Computed values

[r²SCAN+rVV10] NiNb2SeS4 (Cmcm, no. 63): magnitude of C_Q(Nb) = 26.3 MHz, position of the highest-frequency peak in the niobium NQR spectrum = 4.01 MHz, V_zz at the Se nucleus = 11.4 ×10²¹ V/m², (V_xx − V_yy)/V_zz at the Se site = 0.54
[r²SCAN+rVV10] Sr4AsNTe (Cmcm): magnitude of C_Q(N) = 1.17 MHz, position of the highest-frequency peak in the nitrogen NQR spectrum = 0.903 MHz, V_zz at the Te nucleus = -7.23 ×10²¹ V/m², (V_xx − V_yy)/V_zz at the Te site = 0.07